First-principles data

hexagonal Hf₄AuGeN₂ (P6̄m2) was studied in r²SCAN, where its atomic volume equals 15.5 Å3/atom. A (100)-oriented film of Ta₂WMo₆ (about 12 Å thick (on the ordered crystal's own axes), with Co for the outermost Mo) was studied in r²SCAN, where its DOS within ~0.2 eV of EF equals 0.673 states/eV per atom. Within HISS+SOC, the (010) surface of Rh2B (Pnma) (5.7 Å film) is found to have a calculated electronic band gap of 0.00 eV. trigonal W₃VS₇Te (P3m1) was studied in rVV10, where its DOS within ~0.4 eV of EF equals 0.185 states/eV per atom, its spin polarisation of the electronic states near the Fermi level equals -27.80 % and its maximum local spin moment equals 0.656 Bohr magnetons. a cubic Ru₂GeSi(110) slab (Fm3̄m) (8.4 Å film) was studied in r2SCAN+SOC, where its E_surf equals 1.48 J/m2. Within PET-OMat-S (machine-learned potential), a neutral vanadium-on-Co antisite in monoclinic CoVS₃ (P2₁/m) (30-atom cell, from the pure elements) (remark: doubtful: it includes the strain energy of another functional's geometry) is found to have a formation energy of -0.77 eV. Within PET-OMat-S (machine-learned potential), cubic CrMnRuAs (F4̄3m) (remark: without LO-TO splitting) is found to have a highest Γ-point phonon frequency of 238 cm-1. Within SOGGA, tetragonal Ti₇NbMo₂Ni₂ (I4mm) is found to have an enthalpy of formation of -0.13 eV atom⁻¹.